Calculated properties

Rh2AgGe in Fm-3m, #225 by PBEsol+SOC (remark: without LO-TO splitting) → top zone-centre optical mode 225 cm^-1
Sr4Hg3Ga in Pmm2 by DFT (PBEsol) (remark: without LO-TO splitting) → top zone-centre optical mode 132 cm^-1